DFT results

VU3K3Se8 (R-3m) by r2SCAN+rVV10 -> average K Bader charge 0.81 e, average U Bader charge 1.91 e, average V Bader charge 1.29 e, average Se Bader charge -1.18 e